[LDA (VWN)] 1T-PtSe2 in P-3m1: D(E) averaged from about 0.2 eV below to about 0.2 eV above EF = 0.222 states/eV per atom, average vF = 3.594 10⁵ m/s
[rev-vdW-DF2] NbS6SnTi in Cm, on the lattice of TiSnNbSe6 (remark: doubtful): D(E) averaged from about 0.2 eV below to about 0.2 eV above EF = 0.355 states/eV per atom
[rev-vdW-DF2] Ga2Ge2Te5 in P-3m1, +1.5% biaxial strain in the (0001) plane (remark: doubtful): D(E) averaged from about 0.2 eV below to about 0.2 eV above EF = 0.382 states/eV per atom, E(ε) − E(0) = 2.653 meV/atom
[r²SCAN+rVV10] Ag2In3 in C2/m: D(E) averaged from about 0.2 eV below to about 0.2 eV above EF = 0.326 states/eV per atom
[r2SCAN] ordered GeS1.5Se0.5 in P3m1: D(E) averaged from about 0.2 eV below to about 0.2 eV above EF = 0.105 states/eV per atom
[LDA] PtRhW6 in P4/mmm: D(E) averaged from about 0.2 eV below to about 0.2 eV above EF = 0.893 states/eV per atom
[WC] InAlCO in P3m1, -2.4% biaxial strain in the (0001) plane (remark: doubtful: the average over energy may be far from the value at the Fermi level itself, and can even change the other way): D(E) averaged from about 0.2 eV below to about 0.2 eV above EF = 0.146 states/eV per atom
[PBE+SOC] ordered Mg0.5Cd0.5 in P3m1, +4.5% biaxial strain in the (0001) plane, other dimensions held (remark: doubtful: the k-mesh, or the interpolation on it, may be too coarse): D(E) averaged from about 0.2 eV below to about 0.2 eV above EF = 0.436 states/eV per atom
[PBE+D3(BJ)] InGa3N3Sb in Pmm2, +1.6% uniaxial strain along [100], other dimensions held: D(E) averaged from about 0.2 eV below to about 0.2 eV above EF = 0.138 states/eV per atom
[PBEsol] L12 Co3Pt, at 20 GPa: D(E) averaged from about 0.2 eV below to about 0.2 eV above EF = 1.214 states/eV per atom, average vF = 3.412 10⁵ m/s, spin polarization around the Fermi energy = -48.37 %, largest local magnetic moment (spin contribution) = 1.608 μ_B
[LDA] ordered PtGe0.25Si0.75 in Pm, on the lattice of Ni4GeSi3: D(E) averaged from about 0.2 eV below to about 0.2 eV above EF = 0.200 states/eV per atom
[r2SCAN] LiNb2O5 in Cmmm, +0.75% uniaxial strain along [010]: D(E) averaged from about 0.2 eV below to about 0.2 eV above EF = 0.209 states/eV per atom, E(ε) − E(0) = 0.608 meV/atom, uniaxial normal stress (compression negative) = 1.970 GPa
[optB88-vdW] L21 Co2MnTi: D(E) averaged from about 0.2 eV below to about 0.2 eV above EF = 0.492 states/eV per atom, average vF = 2.842 10⁵ m/s, spin polarization around the Fermi energy = 56.34 %, Hill shear modulus = 74.69 GPa, VRH-averaged elastic modulus E = 195.6 GPa, c11 = 238.8 GPa
[LDA (VWN)] S2Se2SnZr, freestanding sheet: D(E) averaged from about 0.2 eV below to about 0.2 eV above EF = 0.166 states/eV per atom
[r2SCAN] Hf2P in P-62m, +3% biaxial strain in the (0001) plane: D(E) averaged from about 0.2 eV below to about 0.2 eV above EF = 0.863 states/eV per atom, E(ε) − E(0) = 22.84 meV/atom, mean in-plane stress σ∥ (positive = tensile) = 4.941 GPa
[r²SCAN+rVV10] ordered TiS1.5Se0.5 in P3m1: D(E) averaged from about 0.2 eV below to about 0.2 eV above EF = 0.165 states/eV per atom
[r2SCAN] Mg3La in Fm-3m: D(E) averaged from about 0.2 eV below to about 0.2 eV above EF = 0.445 states/eV per atom, average vF = 6.203 10⁵ m/s
[PBE] CoMnPdPt in Pmmm: D(E) averaged from about 0.2 eV below to about 0.2 eV above EF = 1.135 states/eV per atom, average vF = 2.726 10⁵ m/s, spin polarization around the Fermi energy = -17.38 %, largest local magnetic moment (spin contribution) = 3.264 μ_B
[AM05] Co2NiCu in R3m, +1.6% biaxial strain in the (10-10) plane: D(E) averaged from about 0.2 eV below to about 0.2 eV above EF = 0.906 states/eV per atom, average vF = 3.177 10⁵ m/s, spin polarization around the Fermi energy = -60.03 %, largest local magnetic moment (spin contribution) = 1.589 μ_B
[RPBE] Be in P63/mmc, at 8 GPa: D(E) averaged from about 0.2 eV below to about 0.2 eV above EF = 0.047 states/eV per atom
[r²SCAN+rVV10] ZrRuGe2Si2 in C2 (remark: doubtful): D(E) averaged from about 0.2 eV below to about 0.2 eV above EF = 0.203 states/eV per atom
[r2SCAN] MnTe2Zn in R-3m, +2.4% uniaxial strain along [0001]: D(E) averaged from about 0.2 eV below to about 0.2 eV above EF = 0.443 states/eV per atom, average vF = 5.376 10⁵ m/s, spin polarization around the Fermi energy = 19.75 %, largest local magnetic moment (spin contribution) = 4.068 μ_B
[LDA] AlZn in Cm: D(E) averaged from about 0.2 eV below to about 0.2 eV above EF = 0.324 states/eV per atom
[r2SCAN] IrRh2 in P-3m1: D(E) averaged from about 0.2 eV below to about 0.2 eV above EF = 1.175 states/eV per atom